{"formula": "MoNi5", "sg": "Cmmm", "case": "iron incorporated on the nickel sublattice (Fe_Ni) (site 3 of 3), sublattice concentration 1/30", "xc": "r2SCAN+rVV10", "remark": "doubtful: it includes the strain energy of another functional's geometry", "substitution energy [eV]": 0.19}
{"formula": "L10 AuCu", "case": "indium incorporated on the gold sublattice (In_Au), sublattice concentration 1/16", "xc": "r2SCAN meta-GGA", "substitution energy [eV]": -0.03}
{"formula": "La4PoTe3", "sg": "Pm-3m", "case": "Sn substituting for Po, 1 in 4", "xc": "PET-MAD-S 1.6 (machine-learned potential)", "substitution energy [eV]": 0.33}
{"formula": "HgSbTeI", "sg": "Cm", "case": "In substituting for Hg, 1 in 6", "xc": "r2SCAN meta-GGA", "remark": "doubtful", "substitution energy [eV]": 0.33}